DFT results

compound & case & functional & lower limit of the transition-state imaginary vibrational frequency [cm^-1] \\
\hline
α-cristobalite SiO$_2$(101) surface with 4.9 single silanol groups/nm² & reaction O-SiH2(OH)* + H2O → O-SiH(OH)2* + H2 (co-reactant's ligand exchange; following O-H* + SiH2(NEt2)2 → O-SiH2(NEt2)* + HNEt2 and then O-SiH2(NEt2)* + H2O → O-SiH2(OH)* + HNEt2; the grafted Si is bonded to one O of the surface), cell area 1.63 nm² & r2SCAN+rVV10 & 913 \\